DFT results

Calculations on Zr₅Mn₄Rh in #123 with DFT-r2SCAN yield an intraband plasma frequency of 3.64 eV, an RMS Fermi velocity of 3.23 ×10⁵ m/s, a ρλ of 12.8 ×10⁻¹⁶ Ω m², a smallest principal plasma frequency of 0.91 eV, a max. plasma freq. of 4.41 eV and a ρλ product along the best axis of 8.75 ×10⁻¹⁶ Ω m².
With DFT-r2SCAN, we obtain for BaPd₄Ag₈ in #139 an average QTAIM charge of Ba of 1.33 e, an average QTAIM charge of Pd of -0.32 e and an average QTAIM charge of Ag of 0.00 e.